Simulation summary

At the r2SCAN meta-GGA level, NiNp in Fd-3m shows a formation energy of -0.27 eV/atom.
According to r²SCAN+U, AgAuNi$_2$O$_4$ in P-6m2 has a site moments (Ag) of -0.09 μB, a site moments (Ni) of 1.33 μB and a site moments (Au) of -0.14 μB.
According to HSE06 hybrid DFT, NpS$_4$Tl$_4$ in C2/m has a theoretical least direct gap of 1.99 eV.
At the r2SCAN meta-GGA level, Hf3MnIr2 in P4/mmm shows a formation energy of -0.71 eV/atom.